First-principles data

WMoN2 [Pmm2]
functional: PBE
formation energy per atom: -0.20 eV/atom